{"formula": "ZrV₂HfSi₄", "sg": "Pmm2", "case": "at 4 gigapascals", "xc": "r²SCAN", "mass per unit volume [g/cm³]": 6.597, "average nearest-neighbor distance [Å]": 2.515, "average V-site bond length (12 nearest neighbors) [Å]": 2.814}
{"formula": "Sc₃InN₄", "sg": "C2/m", "case": "(001) biaxial strain, ε = -1%", "xc": "GGA-PBE", "d_max from N to its first coordination shell [Å]": 2.363, "out-of-plane strain normal to (001) [%]": 0.667}